Simulation summary

Ba₂NF (P3̄m1), (0001) in-plane biaxial strain of +4.5%
functional: PBE
mh* (harmonic average over directions): 2.970 m0
strain energy per atom: 30.83 meV/atom
mean in-plane normal stress in the tension-positive convention: 4.497 GPa

rock-salt SnSe (Fm3̄m)
functional: rev-vdW-DF2
formation energy from the elements: -0.48 eV/atom
experimental value: SnSe (Pnma): formation enthalpy -21.7 kcal/mol (298 K, hot-zone calorimetry)

GeS (Cmcm)
functional: MS2
remark: doubtful: it includes the strain energy of another functional's geometry
energy per atom referenced to the Pnma structure: 48.37 meV/atom

PtCo₂NiSi₈ (R3m)
functional: SevenNet-l3i5 (machine-learned potential)
bulk elastic modulus: 157 GPa

Y₃Pd₄ (R3̄)
functional: r2SCAN
density of states within about 0.4 eV of the Fermi energy: 0.495 states/eV per atom

Fe₈PtNi₃ (P3̄m1)
functional: AM05
density of states within about 0.4 eV of the Fermi energy: 1.127 states/eV per atom
spin polarization around the Fermi energy: -46.39 %
largest local magnetic moment (spin contribution): 2.648 μB

IrRhCo₂ (Cm), uniaxial strain ∥ [010]: -1%
functional: optB86b-vdW
net spin moment: 0.52 μB per atom

ZrVS₄ (P6̄m2), with the lattice vectors of ZrMoS₄
functional: HSE03
remark: doubtful
net spin moment: 0.17 μB per atom

SrMgVO₄ (I4mm), at 5 gigapascals
functional: MACE-MPA-0 (machine-learned potential)
V/N: 12.2 Å3/atom

La₃YAl₄O₁₂ (Im3̄m)
functional: PBEsol
remark: without LO-TO splitting
highest-frequency Γ mode without LO–TO splitting: 763 cm-1

Cu₂PBr (P6̄m2), at 6 gigapascals
functional: LDA
density of states within about 0.4 eV of the Fermi energy: 0.322 states/eV per atom

NbWS₂Se₂ (P6̄m2), at 2 gigapascals
functional: r2SCAN
density of states within about 0.2 eV of the Fermi energy: 0.436 states/eV per atom